First-principles data

formula & symmetry & method & formation energy referenced to the Pnma phases of Sb$_2$Se$_3$ and As$_2$Se$_3$ [meV/atom] \\
\hline
monoclinic Sb$_3$As$_5$Se$_{12}$ & Pm & HSE06+D3 & 12.83 \\